First-principles data

When Rh(cyclo[C(CHCH3)CHCHCHCH])(chd) adsorbed on Rh(100) (chd: 1,3-cyclohexadiene) is calculated with optB88-vdW//rev-vdW-DF2 (remark: the same calculation in rev-vdW-DF2 missed its lab check; a bond is so stretched that an adsorbate may be little more than its pieces; an adsorbate's ring lies on the surface, and has nearly left its metal), the formation energy relative to Rh(s), CH4(g) and H2(g) is 9.30 eV.
When the sixth intermediate in the aqueous cleavage of the Si-N bond of Si(NH2)3-N(SiH3)2 (a cluster model of silicon nitride) by water (helped by H3PO4) (3 further explicit waters, etchant at 1 mol/L, associative path; at this point: adduct) is calculated with B3LYP-D4/C-PCM, the interatomic distance r(Si-N) for the bond to the departing group is 1.992 Å.
When one triplet O2 molecule in amorphous phase of HfAl2O5 (at one cell's lowest site, centred 0.89 Å from the nearest atom of the undisturbed glass, closest contact O to Hf 2.43 Å, at rest) is calculated with r2SCAN+rVV10 (remark: a learned potential made the glass; bonds of the glass change; the search can miss sites where the gas takes an electron or reacts), the net charge of the molecule from Bader analysis is -0.15 e, the proportion of the isolated molecule's spin that remains localised on it is 0.92, the bond length of the molecule is 1.237 Å, the largest atomic displacement u_max (glass atoms only) is 2.81 Å, the host strain energy is 0.60 eV and the residual strain energy E_strain after removing the gas is 0.43 eV.
We ran r2SCAN + T-matrix on substitutional W on the C site in zinc-blende SiC (charge +4, W relaxed off the site, like an interstitial beside a vacancy) (remark: not checked against measurements; the defect's scattering is probably a little low; a charged defect's resonance can depend on the cell's size) and found that its minimum resonant phonon-scattering frequency, sharp or broad, from the phase shifts δ(ω) is 2.8 THz.